Computed values

formula; case; method; remark; ε(-1/-2) − E_VBM for the lowest-energy orientation under [110] uniaxial stress at -1% strain [eV]
α-Ge; Co_Ge, in its lowest form at each charge; HSE; it may have changed its form; 0.277